Computed values

FeCo2Pt5 (Imma)
functional: EAM (force field)
transverse elastic wave velocity in the polycrystal: 2.013 km s⁻¹
θ<sub>D</sub>^el: 284.4 K

ScBi (Pm-3m)
functional: mBEEF
calculated energy gap: 0.00 eV

HfSn<sub>2</sub>S<sub>6</sub>, 2D sheet, biaxially strained in plane by +4.8%
functional: PBEsol
calculated energy gap: 0.90 eV

NaCu<sub>4</sub>S<sub>4</sub> (P-3m1, no. 164)
functional: rSCAN
average DOS within approximately ±0.2 eV of the Fermi level: 0.252 states/eV per atom

HfNbSnS6 (Cm)
functional: r²SCAN+D3(BJ)
average DOS within approximately ±0.2 eV of the Fermi level: 0.286 states/eV per atom

Ag<sub>7</sub>Cu (C2/m, no. 12)
functional: r²SCAN
density: 10.22 g cm⁻³
mean distance to the closest neighbouring atom: 2.780 Å
a: 9.618 Å
b-axis length: 2.861 Å
c-axis length: 9.885 Å
β angle of the conventional unit cell: 102.0 °

CuInSeS (P-4)
functional: r²SCAN
density: 5.261 g cm⁻³
mean distance to the closest neighbouring atom: 2.391 Å
a: 5.662 Å
c-axis length: 11.40 Å
mean distance d<sub>avg</sub> of the 4 nearest atoms from the In site: 2.556 Å

ordered Rh<sub>5</sub>Sn<sub>0.5</sub>Ge<sub>2.5</sub> (Pm, no. 6), (001) plane strained biaxially by +1.5%
functional: PET-OMat-S (machine-learned potential)
volume: 15.0 Å^3/atom

Cr<sub>3</sub>Te<sub>4</sub> (R-3, no. 148)
functional: LDA
average DOS within approximately ±0.4 eV of the Fermi level: 0.659 states/eV per atom

PtNiAl<sub>2</sub> (I-4m2, no. 119)
functional: SevenNet-0 (machine-learned potential)
lowest Γ-point phonon frequency excluding acoustic modes (imaginary reported as negative): 97.98 cm^-1

Pb2Zn2SSe3 (R3m)
functional: MS2
remark: doubtful: it includes the strain energy of another functional's geometry
ΔH<sub>f</sub>: -0.44 eV atom⁻¹

CoIn<sub>8</sub> (P-62m, no. 189), (0001) plane strained biaxially by -1.5%
functional: r²SCAN
volume: 23.1 Å^3/atom